First-principles data

BiAuSb2 (C2/m, #12)
functional: r2SCAN+rVV10
principal EFG component Vzz at the Au site: -14.7 ×10²¹ V/m²
(Vxx − Vyy)/Vzz at the Au site: 0.47
Au quadrupolar coupling constant CQ (absolute value): 194 MHz
highest zero-field quadrupole resonance frequency of the Au nuclei: 100 MHz
(Vxx − Vyy)/Vzz at the Bi site: 0.07

Al5Mo (P6322, #182), hole carriers
functional: HSE06 with spin–orbit coupling
Seebeck coefficient α for a doping density of 1e+18/cm³ at 600 K: 5 uV/K
Seebeck coefficient α for a doping density of 1e+19/cm³ at 600 K: 5 uV/K
Seebeck coefficient α for a doping density of 1e+20/cm³ at 600 K: 5 uV/K

PtRhY3 (P21/c, #14)
functional: r2SCAN
principal EFG component Vzz at the Pt site: -23.5 ×10²¹ V/m²
(Vxx − Vyy)/Vzz at the Pt site: 0.33

AlFe2Ge (P4/mmm, #123)
functional: r2SCAN
TN: 696 K
mean-field transition temperature TMF: 886 K
Weiss temperature θW: -879 K
bandwidth of the spin-wave dispersion: 414 meV
speed of the fastest magnons: 110 km/s
minimum magnon velocity v_min: 79 km/s

Ruddlesden–Popper Zr2Ba3O7, Ba on the Zr site, growth conditions giving the lowest defect formation energy
functional: r2SCAN with HSE06 band edges
remark: further charges may be stable
formation energy (EF = Eg/2): 2.75 eV

BiMnO3 (bismuth manganese trioxide) (C2/c, #15)
functional: PBE0
Mn spin moment: 3.34 μB
measured: BiMnO3 (monoclinic perovskite, C2): ordered moment = 3.2 μB (for Mn, 20 K, neutron powder diffraction)

SrZrF6 (strontium hexafluorozirconate) (Cmme, #67), Tm-for-Sr substitution, growth conditions giving the lowest defect formation energy
functional: r2SCAN with HSE06 band edges
remark: further charges may be stable
ΔEf(q = 0) with the Fermi energy at the VBM: 0.84 eV

Y6WO12 (R-3), W on Y's site
functional: r2SCAN with HSE06 band edges
ε(+3/+2) − Ev: 3.37 eV
Ec − ε(+3/+2): 1.16 eV
ε(+2/+1) − Ev: 3.48 eV
Ec − ε(+2/+1): 1.05 eV
ε(+1/0) − Ev: 3.92 eV
Ec − ε(+1/0): 0.61 eV

Nb2Mg4O9 (P-3c1, #165), F-for-O substitution, 6f site at (0.29, 0, 0.25)
functional: r2SCAN with HSE06 band edges
remark: further charges may be stable
Ec − ε(+1/0): 0.84 eV

Mg4RhPt2Au (R-3m)
functional: r2SCAN
principal EFG component Vzz at the Pt site: 0.66 ×10²¹ V/m²
(Vxx − Vyy)/Vzz at the Pt site: 0.00
principal EFG component Vzz at the Au site: 2.28 ×10²¹ V/m²
(Vxx − Vyy)/Vzz at the Au site: 0.00

CuAlTe2 (I-42d), on the r2SCAN+rVV10 structure
functional: G₀W₀@PBE
computed smallest direct gap: 2.26 eV
measured: band gap = 2.06 eV (approximate)

Zr2Pt2Au (P4/mbm)
functional: r2SCAN
principal EFG component Vzz at the Au site: 23.3 ×10²¹ V/m²
(Vxx − Vyy)/Vzz at the Au site: 0.00
Au quadrupolar coupling constant CQ (absolute value): 308 MHz
highest zero-field quadrupole resonance frequency of the Au nuclei: 154 MHz